Simulation summary

DFT (PBEsol) gives CoCu intermetallic (space group Pm-3m) a formation energy from the elements of 0.3 eV atom⁻¹.

PET-OMat-S (machine-learned potential) gives Al3As2BP2 (space group Cmm2) a formation energy from the elements of -0.3 eV atom⁻¹.

DFT-LDA gives F6K2NNa (space group Fm-3m) a formation energy from the elements of -1.8 eV atom⁻¹.

r2SCAN meta-GGA gives Se2Te2TiZr (space group P-3m1) (remark: doubtful: it includes the strain energy of another functional's geometry) a formation energy from the elements of -1.2 eV atom⁻¹.